{"formula": "LaCoTeO6", "sg": "P312", "xc": "r2SCAN+U", "rms displacement at 298 K (O, c) [Å]": 0.086, "rms displacement at 298 K (O, perpendicular to c) [Å]": 0.081}
{"formula": "calcium vanadium oxide (Ca₂V₂O₇)", "sg": "P-1", "case": "holes", "xc": "r2SCAN + spin-orbit coupling", "remark": "The holes are so heavy that they may hop rather than move in bands, which the calculation assumes", "Seebeck coefficient at 600 K (doping 1e+18 per cm³) [μV/K]": 785, "Seebeck coefficient at 600 K (doping 1e+19 per cm³) [μV/K]": 587, "Seebeck coefficient at 600 K (doping 1e+20 per cm³) [μV/K]": 389, "Seebeck coefficient at 600 K (doping 1e+21 per cm³) [μV/K]": 195}
{"formula": "antifluorite Ir₂P", "xc": "DFT (r2SCAN)", "plasma energy [eV]": 7.9, "root mean square Fermi speed [×10⁶ m/s]": 1.17, "coupling weighted logarithmic mean phonon energy [meV]": 15, "coupling weighted root mean square phonon energy [meV]": 23, "lambda times mean square phonon energy [meV²]": 140, "phonon energy below which half of lambda lies [meV]": 15}
{"formula": "cadmium sulfide (CdS)", "sg": "R3m", "case": "n-type conduction", "xc": "r2SCAN + spin-orbit coupling", "Seebeck coefficient at 300 K (doping 1e+18 per cm³) [μV/K]": -262, "Seebeck coefficient at 300 K (doping 1e+19 per cm³) [μV/K]": -99, "Seebeck coefficient at 300 K (doping 1e+20 per cm³) [μV/K]": -26}